First-principles data

DFT-PBEsol run on Ca2Mg4Zn, slab model of the (0001) surface, around 15 Å in thickness, indices relative to the ordered structure's axes, outermost Mg exchanged for Ag finished: work function Φ = 3.9 eV
DFT-PBEsol run on AgTi2 [I4/mmm, no. 139] finished: density of states N(E) averaged over approximately EF ± 0.4 eV = 0.817 states/eV per atom
MS1 run on C2Nb4PSn [P-6m2, no. 187], In substituting for Sn (In(Sn)), site fraction 1/4 finished: density of states N(E) averaged over approximately EF ± 0.4 eV = 0.409 states/eV per atom
DFT-r2SCAN run on Ag2Al(100) surface [P4/nmm, no. 129], 7.1 Å thick layer finished: work function Φ = 3.9 eV
DFT-HSE06 run on Sr5CaO6 [C2/m], (010) surface, 5.4 Å film finished: computed direct band gap = 2.073 eV
r2SCAN+rVV10 run on HfNiRhZn [I-4m2, no. 119] finished: atomic volume = 14 Å3/atom
EV93 run on Pt2SSe3, 2D slab (remark: doubtful) finished: ionization potential = 5.6 eV
PET-OMat-S+D3(BJ) (machine-learned potential) run on InGa6AlP8 [P1], neutral Ga vacancy (site 2 of 6), 32-atom cell, from the pure elements finished: energy of formation = 2.7 eV
DFT-r2SCAN run on As8Cd3Si4Zn [C2, no. 5] finished: electron effective mass = 0.10 m₀
DFT-r2SCAN run on Ca2SnZn [P4/mmm, no. 123], neutral missing Ca atom (V(Ca)), 32 atoms per supercell finished: density of states N(E) averaged over approximately EF ± 0.4 eV = 0.350 states/eV per atom
r2SCAN+D3(BJ) run on Mo3S2Se8W2 [Cm, no. 8], 2D slab, 2-layer finished: ⟨dNN⟩ = 2.476 Å, z_max − z_min of the atomic positions = 9.989 Å, mean interlayer spacing ⟨d⟩ = 6.495 Å
r2SCAN+D4 run on I2Sr [R-3m, no. 166], 2D slab, 3-layer finished: ionization potential = 7.0 eV